According to r²SCAN, Ba6PtCu in R-3 has a bulk modulus K of 12 GPa.
At the r²SCAN+rVV10 level, ordered Mg₀.₅Cd₀.₅Se in Pmn2₁, #31 shows a lattice thermal conductivity along the most conductive direction at room temperature (BTE, r2SCAN) of 5.69 W/m-K.
According to r²SCAN, beta-Ni₅LaH₇ (remark: the magnetic order is undecided) has a highest magnetic moment on any atom of 0.36 μ_B, a saturation magnetic polarisation Js of 0.00 T, a magnitude of the spin polarisation P at the Fermi energy of 0.00 % and an energy by which FM order is favored over the best competing order of -3 meV per magnetic atom.
According to r²SCAN, the PtSr₂N₂ (110) surface in I4/mmm, #139 has a valence band maximum below the vacuum level of 2.81 eV.
At the r²SCAN+rVV10 level, Cd₃Cs₂Te₄ in Ibam, #72 shows a κph,a (300 K, r2SCAN BTE) of 0.56 W/m-K, a lattice thermal cond. κ_latt ∥ b (T = 300 K, r2SCAN, Boltzmann eq.) of 0.59 W/m-K, a c-axis lattice thermal conductivity at room temperature from the Boltzmann transport equation with r2SCAN of 0.44 W/m-K, a cutoff MFP giving half of the total lattice thermal conductivity at room temperature by the BTE with the r2SCAN meta-GGA of 12.4 nm, an average LTC at room temperature excluding isotope scattering, from r2SCAN Boltzmann transport calculations of 0.53 W/m-K and a four-phonon contribution to the total scattering rate of heat-carrying phonons at room temperature (BTE, r2SCAN) of 14.0 %.
At the HSE06 level, SnGa₂MgN₄ in I4̄2m, #121 shows a calculated VBM–CBM gap of 2.40 eV.
At the r²SCAN level, the (20-23) surface of ScCrC2 in P63/mmc shows a surface energy σ of 2.17 J/m^2.
According to r²SCAN+D4, with independent particles, 1T-zirconium ditelluride in P3̄m1, #164 has a film extinction coefficient at 248 nm of 2.22 and a 248 nm refractive index (RI) of the film of 2.09.
At the r²SCAN level, Sn₂CuPtLa in P2₁/m, #11 shows a density of 9.52 g cm⁻³, an energy relative to the most stable decomposition products of 1 meV/atom, an E_coh of 4.77 eV per atom and an electronic DOS g(EF) of 0.42 per eV per atom.
According to r²SCAN, the Sc₆GeSe₅ (101̄) surface in C2/m, #12 has a surface energy σ of 0.60 J/m^2.
At the r²SCAN+rVV10 level, Sn₂TiO₄ in P4₂/mbc, #135 shows an E_form of -2.26 eV per atom.
At the HSE06 level, Mg3In2Se6 in R3 shows a calculated min. direct gap of 2.00 eV.